Computed values

## non-crystalline TiSi2O6, reaction Si-O + NH3 → Si-NH2 + H-O of one molecule with one Si-O bond, lowest found in a search over such bonds
r2SCAN+rVV10 results
remark: barely checked against measurements; a learned potential made the glass; probably about 0.2 eV too low, to judge by coupled cluster on molecules; the search is unsure in glasses with a metal
barrier height ΔE‡ relative to the infinitely separated molecule and glass: -0.18 eV

## Ru(0001), with a quarter layer of O in hcp hollows (2×2), C atom (bonded to 3 H and N; C-N 1.46 Å) of intact adsorbed SiH2(NMe2)2, coverage 0.99 per nm²
RPBE ΔSCF on r2SCAN+rVV10 geometries results
remark: not checked against measurements; at best metastable, as a reacted form is lower; a bond of the surface opens
core-level C 1s binding-energy shift (relative to C bonded to 3 H and N in gaseous SiH2(NMe2)2, after adding the adsorbate-free surface's work function): -1.07 eV